Calculated properties

In5N2As2Sb (Cm, #8), (010) surface, 8.0 Å thin film by r²SCAN+rVV10 -> ionization potential 5.0 eV
Ga2Ti2Hf (P4/mbm, #127), (100) surface, 3.6 Å thin film by rev-vdW-DF2 -> calculated bandgap energy 0.0 eV
PtNaCsAs2 (Cmcm, #63), (100) surface, 6.8 Å thin film by HSE06 -> calculated bandgap energy 1.2 eV
Sn5SSe4 (I4/mmm, #139), (100) surface, 8.4 Å thin film by HSE06 -> calculated bandgap energy 1.2 eV
tetragonal silver gallium sulfide, Cr_Ag, substituted fraction x = 1/8 by N12 -> net spin magnetization integrated over the cell 4.926 μ_B, highest spin magnetic moment among all atomic sites 3.937 μ_B
CsBr3 (Pnma), (010) surface, 13.1 Å film by HISS+SOC -> electron affinity 3.5 eV
PbY2Te4 (C2/m, #12) by PBEsol -> lattice parameter a 16.59 angstrom, lattice parameter b 4.352 angstrom, lattice constant c 7.522 angstrom, crystal density 6.050 g/cm^3, mean NN distance 3.048 angstrom, β angle of the conventional unit cell 115.2 deg
Hg2Cd3STe4 (P1, #1) by SevenNet-l3i5+D3(BJ) (machine-learned potential) (remark: without LO-TO splitting) -> ω_max(Γ) 242 cm⁻¹